r2SCAN+rVV10 with HSE06 band edges gives D88 Ti$_{5}$Si$_{3}$ (10$\bar{1}$0)/monoclinic ScNbO$_{4}$ (110) (remark: this method failed a lab check: a barrier's change between two metals on one substrate) an electron injection barrier of 0.602 eV and a hole injection barrier of 4.53 eV.

r2SCAN+rVV10 with HSE06 band edges gives cubic AuZn (111)/hexagonal BaAgP (0001) (remark: this method failed a lab check: a barrier's change between two metals on one substrate) an electron injection barrier of 0.940 eV and a hole injection barrier of -0.205 eV.